Simulation summary

formula, symmetry, system, functional, CBM depth below vacuum [eV]
Ga2AlP3(11-20), "P3m1, No. 156", t_film = 3.8 Å, GGA-PBE, 3.77
Si4H, -, sheet, optB86b-vdW, 3.91